Calculated properties

compound & case & method & remark & impurity segregation energy with respect to the substitutional position in bulk Mo (negative = attractive) [eV] \\
\hline
Mn at a Σ = 11 (332)[1$\bar{1}$0] symmetric tilt GB in body-centred cubic Mo & substituting for Mo 1.9 Å from the boundary plane, one solute atom per 0.93 nm² & r2SCAN & this method missed its lab check & -0.25 \\